Task: estimate the r2SCAN+rVV10 result for the band of the bend of SiH bonded to three Si (2 modes per cell) at the reacting site after the step SiH4(g) → SiH3* + H* (at the two atoms of one dimer (bare Si and bare Si)) on clean 2×1-reconstructed Si(001) surface (supercell cross-section 2.4 nm²) (remark: not checked against measurements; this method's intensities are noisy on Si and Ge, and weak ones by twofold or more; the product may have lower forms).
Answer: IR intensity per cell with the field normal to the surface 0.6 km/mol

Q: What does PBEsol give for the band of the Si-O stretch of OH bonded to Hf and Si (mixed with the motion of the slab's own bonds; one mode per cell) at the reacting site before the step O-HfCl3* + H2O → O-HfCl2(OH)* + HCl (earlier: HfCl4 binds at O-H and loses Cl as HCl) on SiO2(101) (α-cristobalite, 4.9 single silanols/nm²) (supercell cross-section 1.6 nm²) (remark: not checked against measurements; less sure, as it couples to atoms that were held; rough, from few k-points)?
A: The in-plane IR intensity per cell (x + y) is 500 km/mol.